First-principles data

BaCa4Zn (P4/mmm); DFT (r2SCAN); reflectance at 450 nm 52 %; reflectance at 550 nm 63 %; reflectance at 633 nm 68 %; reflectance at 650 nm 69 %
BaCuIn4 (Pmma); DFT (r2SCAN); reflectance at 450 nm 70 %; reflectance at 550 nm 69 %; reflectance at 633 nm 67 %; reflectance at 650 nm 66 %
NTiZr3 (Pm-3m); DFT (r2SCAN); reflectance at 450 nm 46 %; reflectance at 550 nm 50 %; reflectance at 633 nm 51 %; reflectance at 650 nm 52 %
Al4AuCoY2 (Amm2); DFT (r2SCAN); reflectance at 450 nm 53 %; reflectance at 550 nm 53 %; reflectance at 633 nm 56 %; reflectance at 650 nm 56 %
In2Ni3Te2 (R-3m); DFT (r2SCAN); reflectance at 450 nm 53 %; reflectance at 550 nm 48 %; reflectance at 633 nm 47 %; reflectance at 650 nm 47 %
LaNi2Rh3 (P6/mmm); DFT (r2SCAN); reflectance at 450 nm 61 %; reflectance at 550 nm 68 %; reflectance at 633 nm 68 %; reflectance at 650 nm 69 %
AuFe2Pt3 (P4/mmm); DFT (r2SCAN); reflectance at 450 nm 61 %; reflectance at 550 nm 63 %; reflectance at 633 nm 63 %; reflectance at 650 nm 63 %
Ta4GeSiC2 (P-6m2); DFT (r2SCAN); reflectance at 450 nm 47 %; reflectance at 550 nm 58 %; reflectance at 633 nm 55 %; reflectance at 650 nm 55 %